DFT results

- Ba<sub>3</sub>VSe<sub>5</sub> (I4/mcm): r²SCAN+rVV10 shear modulus 16 GPa, Young's modulus 42 GPa
- NaSr<sub>4</sub>SiS<sub>4</sub> (P-42<sub>1</sub>m): HSE06 hybrid DFT calculated band gap 0.78 eV